Computed values

r2SCAN+rVV10 run on 1T-HfS₂ (#164), Ti incorporated on the Hf sublattice (TiHf) finished: Bader charge of the Ti atom in charge state 0 = 1.90 e, Bader charge of the Ti atom in charge state -1 = 1.75 e
r2SCAN run on AlGa₃P₄ (#215), Ti incorporated on the Ga sublattice (TiGa), an ordered alloy finished: Bader charge of the Ti atom in charge state +1 = 1.65 e, Bader charge of the Ti atom in charge state 0 = 1.53 e, Bader charge of the Ti atom in charge state -1 = 1.35 e